r²SCAN+rVV10 predicts that orthorhombic Cs2MnSe3 [#63] has a ⟨q_Bader⟩(Cs) of 0.79 e, a ⟨q_Bader⟩(Mn) of 1.11 e and a ⟨q_Bader⟩(Se) of -0.89 e.
r²SCAN+U+rVV10 predicts that orthorhombic NiRh2F11 [#45] has a ⟨q_Bader⟩(Ni) of 1.56 e, a ⟨q_Bader⟩(Rh) of 2.14 e and a ⟨q_Bader⟩(F) of -0.53 e.